At the DFT-r2SCAN level, the (0001) IrRu3 surface (space group P63/mmc) shows a ΔE_ads(H2O) at the r²SCAN level of -0.61 eV, a ΔE_ads(NH3) at the r²SCAN level of -1.15 eV and a r²SCAN relative adsorption energy ΔΔE_ads(H2O − NH3) of 0.531 eV.

At the DFT-r2SCAN level, breithauptite (nickel antimonide) shows a ΔE_ads(H2O) at the r²SCAN level of -0.30 eV, a ΔE_ads(NH3) at the r²SCAN level of -0.74 eV and a r²SCAN relative adsorption energy ΔΔE_ads(H2O − NH3) of 0.442 eV.

According to DFT-r2SCAN, the (11-21) surface of PrNiZn (space group P-62m) has a ΔE_ads(H2O) at the r²SCAN level of -0.83 eV, a ΔE_ads(NH3) at the r²SCAN level of -0.89 eV and a r²SCAN relative adsorption energy ΔΔE_ads(H2O − NH3) of 0.060 eV.

According to DFT-r2SCAN, the (112) CoMo2B2 surface (space group Immm) has a ΔE_ads(H2O) at the r²SCAN level of -0.83 eV, a ΔE_ads(NH3) at the r²SCAN level of -1.20 eV and a r²SCAN relative adsorption energy ΔΔE_ads(H2O − NH3) of 0.371 eV.

At the DFT-r2SCAN level, the (110) Cu15Si4-type Li15Ge4 surface shows a ΔE_ads(H2O) at the r²SCAN level of -1.10 eV, a ΔE_ads(NH3) at the r²SCAN level of -0.75 eV and a r²SCAN relative adsorption energy ΔΔE_ads(H2O − NH3) of -0.35 eV.

According to DFT-r2SCAN, the (001) Co2MgSc3 surface (space group P4/mmm) has a ΔE_ads(H2O) at the r²SCAN level of -0.79 eV, a ΔE_ads(NH3) at the r²SCAN level of -0.87 eV and a r²SCAN relative adsorption energy ΔΔE_ads(H2O − NH3) of 0.084 eV.

According to DFT-r2SCAN, the (11-20) surface of Mg7Ag12Ga (space group R3m) has a ΔE_ads(H2O) at the r²SCAN level of -0.75 eV, a ΔE_ads(NH3) at the r²SCAN level of -0.98 eV and a r²SCAN relative adsorption energy ΔΔE_ads(H2O − NH3) of 0.231 eV.

According to DFT-r2SCAN, the (101) facet of cupromolybdite (Mo2Cu3O9) (slab: large) has a ΔE_ads(H2O) at the r²SCAN level of -0.77 eV, a ΔE_ads(NH3) at the r²SCAN level of -1.10 eV and a r²SCAN relative adsorption energy ΔΔE_ads(H2O − NH3) of 0.336 eV.

At the DFT-r2SCAN level, the (10-14) NiWP2 surface (space group P63/mmc) shows a ΔE_ads(H2O) at the r²SCAN level of -0.74 eV, a ΔE_ads(NH3) at the r²SCAN level of -1.30 eV and a r²SCAN relative adsorption energy ΔΔE_ads(H2O − NH3) of 0.561 eV.

According to DFT-r2SCAN, the (10-10) InCu3 surface (space group P63/mmc) has a ΔE_ads(H2O) at the r²SCAN level of -0.32 eV, a ΔE_ads(NH3) at the r²SCAN level of -0.52 eV and a r²SCAN relative adsorption energy ΔΔE_ads(H2O − NH3) of 0.197 eV.

According to DFT-r2SCAN, the (103) Al5Ag2Sr surface (space group Immm) has a ΔE_ads(H2O) at the r²SCAN level of -0.68 eV, a ΔE_ads(NH3) at the r²SCAN level of -0.77 eV and a r²SCAN relative adsorption energy ΔΔE_ads(H2O − NH3) of 0.093 eV.

According to DFT-r2SCAN, the (11-20) GaCo8Fe4Si3 surface (space group R-3m) has a ΔE_ads(H2O) at the r²SCAN level of -0.54 eV, a ΔE_ads(NH3) at the r²SCAN level of -0.88 eV and a r²SCAN relative adsorption energy ΔΔE_ads(H2O − NH3) of 0.347 eV.

At the DFT-r2SCAN level, Ir2MgSc (space group P4/mmm) (remark: −0.87 eV and −0.63 eV on other faces) shows a ΔE_ads(H2O) at the r²SCAN level of -0.88 eV.

According to DFT-r2SCAN, the (001) ZnRu4P2 surface (space group I4/mmm) (slab: large) has a ΔE_ads(H2O) at the r²SCAN level of -0.20 eV, a ΔE_ads(NH3) at the r²SCAN level of -0.48 eV and a r²SCAN relative adsorption energy ΔΔE_ads(H2O − NH3) of 0.283 eV.

According to DFT-r2SCAN, the (0001) surface of ErCu4Be (space group P-6m2) (slab: large) has a ΔE_ads(H2O) at the r²SCAN level of -0.98 eV, a ΔE_ads(NH3) at the r²SCAN level of -1.17 eV and a r²SCAN relative adsorption energy ΔΔE_ads(H2O − NH3) of 0.19 eV.

At the DFT-r2SCAN level, the (112) Cu3Li surface (space group I4/mmm) shows a ΔE_ads(H2O) at the r²SCAN level of -0.63 eV, a ΔE_ads(NH3) at the r²SCAN level of -0.68 eV and a r²SCAN relative adsorption energy ΔΔE_ads(H2O − NH3) of 0.047 eV.

According to DFT-r2SCAN, the (0001) surface of hcp Ag (space group P63/mmc) has a ΔE_ads(H2O) at the r²SCAN level of -0.23 eV, a ΔE_ads(NH3) at the r²SCAN level of -0.38 eV and a r²SCAN relative adsorption energy ΔΔE_ads(H2O − NH3) of 0.15 eV.

At the DFT-r2SCAN level, the (010) surface of Co2NiSi2 (space group Pmma) shows a ΔE_ads(H2O) at the r²SCAN level of -0.79 eV.

According to DFT-r2SCAN, the (001) Co13Fe4Sm2 surface (space group C2/m) (slab: large) has a ΔE_ads(H2O) at the r²SCAN level of -0.99 eV, a ΔE_ads(NH3) at the r²SCAN level of -1.07 eV and a r²SCAN relative adsorption energy ΔΔE_ads(H2O − NH3) of 0.079 eV.

According to DFT-r2SCAN, the (11-21) surface of SmIr3B2 (space group P6/mmm) (slab: large) has a ΔE_ads(H2O) at the r²SCAN level of -1.15 eV, a ΔE_ads(NH3) at the r²SCAN level of -1.25 eV and a r²SCAN relative adsorption energy ΔΔE_ads(H2O − NH3) of 0.098 eV.

At the DFT-r2SCAN level, the (001) surface of LaNi3PdGa (space group P2/m) shows a ΔE_ads(H2O) at the r²SCAN level of -0.76 eV.

At the DFT-r2SCAN level, the (001) Sn3Co2Mn surface (space group Cmmm) shows a ΔE_ads(H2O) at the r²SCAN level of -0.51 eV, a ΔE_ads(NH3) at the r²SCAN level of -0.78 eV and a r²SCAN relative adsorption energy ΔΔE_ads(H2O − NH3) of 0.269 eV.

According to DFT-r2SCAN, the (111) Ir7Tc surface (space group Fm-3m) has a ΔE_ads(H2O) at the r²SCAN level of -0.85 eV, a ΔE_ads(NH3) at the r²SCAN level of -1.43 eV and a r²SCAN relative adsorption energy ΔΔE_ads(H2O − NH3) of 0.579 eV.

According to DFT-r2SCAN, the (112) Ag2SmSi2 surface (space group I4/mmm) has a ΔE_ads(H2O) at the r²SCAN level of -0.92 eV, a ΔE_ads(NH3) at the r²SCAN level of -1.09 eV and a r²SCAN relative adsorption energy ΔΔE_ads(H2O − NH3) of 0.165 eV.